DFT results

According to r2SCAN+rVV10, K2Cu2NpSe4 (space group C2/m) has a centre of gravity of the occupied Np 5f states with respect to the top of the valence band of -1.27 eV, a selenium 4p occupation number per atom of 4.8 and a centre of gravity of the occupied Se 4p states with respect to the top of the valence band of -3.06 eV. At the r2SCAN+rVV10 level, Rb2KTaSe4 (space group I-42m) shows a centre of gravity of the occupied Se 4p states with respect to the top of the valence band of -1.34 eV. According to r²SCAN, BiCuSCl₂ (space group Cmcm, No. 63) has a centre of gravity of the occupied S 3p states with respect to the top of the valence band of -4.01 eV, a chlorine 3p occupation number per atom of 5.5 and a centre of gravity of the occupied Cl 3p states with respect to the top of the valence band of -4.09 eV. At the r2SCAN+rVV10 level, Mg2Ga2SeS4 (space group P-3m1) shows a centre of gravity of the occupied S 3p states with respect to the top of the valence band of -3.44 eV. At the r2SCAN+rVV10 level, Rb₄CeSc₃Te₈ (space group R3̄m, No. 166) shows a centre of gravity of the occupied Sc 3d states with respect to the top of the valence band of -2.58 eV, a tellurium 5s occupation number per atom of 1.8, a centre of gravity of the occupied Te 5s states with respect to the top of the valence band of -10.89 eV, a tellurium 5p occupation number per atom of 4.9 and a centre of gravity of the occupied Te 5p states with respect to the top of the valence band of -2.52 eV. According to r2SCAN+rVV10, TlCu₂Br₂Cl (space group Cmcm, No. 63) has a centre of gravity of the occupied Br 4p states with respect to the top of the valence band of -3.43 eV, a chlorine 3p occupation number per atom of 5.5 and a centre of gravity of the occupied Cl 3p states with respect to the top of the valence band of -4.61 eV.